Computed values

RPBE gives an ordered alloy with P on 1 of 4 As sites in GaAs (space group #216) (neutral Ga4As3P cell of symmetry P-43m, in tension along [111], other stresses relaxed) a σ$_{true}$ at 14.1% tensile strain of 10.2 GPa, a σ$_{true}$ at 15% tensile strain of 10.2 GPa, a σ$_{true}$ at 16.2% tensile strain of 9.83 GPa and a σ$_{true}$ at 17.5% tensile strain of 8.11 GPa. DFT (PBEsol) gives Al3Sc (space group Pm-3m) (L12 structure, in tension along [100], other stresses relaxed) a σ$_{true}$ at 1% tensile strain of 1.79 GPa, a σ$_{true}$ at 2.5% tensile strain of 4.34 GPa, a σ$_{true}$ at 5% tensile strain of 8.00 GPa, a σ$_{true}$ at 7.5% tensile strain of 11.0 GPa, a σ$_{true}$ at 10% tensile strain of 13.0 GPa and a σ$_{true}$ at 12.5% tensile strain of 14.1 GPa.